crystal & symmetry & system & theory & remark & result \\
\hline
HfOSe & P4/nmm, no. 129 & -1.5% biaxial strain in the (110) plane & GLLB-SC & - & calculated direct band gap 1.529 eV \\
Ni$_{2}$MnGa & I4/mmm, no. 139 & at 10 GPa & PBEsol & - & volume strain ε$_{V}$ -4.748 % \\
SnGePb4 & Cm & - & r2SCAN & - & E$_{f}$ 0.17 eV atom⁻¹ \\
Pt$_{2}$B & Pnnm, no. 58 & - & SCAN & doubtful: it includes the strain energy of another functional's geometry & E$_{f}$ -0.30 eV atom⁻¹ \\
Mg2GeSe4 & Fd-3m & - & r2SCAN & - & volume per atom 23.0 Å³ per atom \\
Ga$_{4}$B$_{3}$P$_{7}$ & R3, no. 146 & - & HSE06 & - & calculated band gap 1.98 eV \\
cubic antiperovskite Sr$_{3}$SnO & - & - & AM05 & - & isotropic aggregate V$_{P}$ 4.441 km/s; v$_{t}$ (polycrystal) 2.770 km/s; Debye characteristic temperature from elastic data 303.5 K \\
Y2ZnSnO6 & C2/m & at 5 GPa & HSE06 & - & strong-absorption edge at α = 10 × 10⁴ cm⁻¹ 6.238 eV; reflectance at 589 nm 10.67 %; index of refraction n for 589 nm light 1.970; k at 589 nm 0.000; index of refraction n for 193 nm light 2.547; k at 193 nm 0.210 \\
TiRh$_{7}$ & Fm$\bar{3}$m, no. 225 & +1% biaxial strain in the (110) plane & MS-B86bl & - & calculated band gap 0.00 eV \\
RuPtP & F$\bar{4}$3m, no. 216 & +1% biaxial strain in the (110) plane, other dimensions held & MGGAC & - & mean density of states in a window of roughly ±0.2 eV centred on E$_{F}$ 0.335 states/eV per atom; average v$_{F}$ 8.607 10⁵ m/s \\
Ba$_{4}$AsTe$_{2}$Br & I4/mmm, no. 139 & - & HSE06 & - & bulk modulus B 28 GPa \\
Nb$_{2}$W$_{2}$CN$_{2}$ & P1, no. 1 & - & r2SCAN+SOC & doubtful: it includes the strain energy of another functional's geometry & relative energy E$_{rel}$ (reference: Imm2 ordering) -17.18 meV atom⁻¹ \\